Calculated properties

DD-PBE0 on HSE06 geometries predicts that the zirconium–carbon complex (Zr<sub>Si</sub>–C<sub>O</sub>) in alpha-quartz silicon dioxide (space group P3<sub>2</sub>21, No. 154) (charge +1, spin 1/2, about C1 symmetry, nucleus: O with 1 C at 1.35 Å and 1 Si at 1.65 Å, 1.35 Å from the atom with the most spin) (remark: a lower, rearranged state exists) has an a<sub>iso</sub>(¹⁷O) of -19.8 MHz, a ¹⁷O anisotropic hfi parameter (A∥ − a)/2 of -22.6 MHz, a ¹⁷O quadrupolar coupling constant C<sub>Q</sub> of -9.76 MHz and a N↑ − N↓ in the atom's Voronoi cell of 0.120 electrons.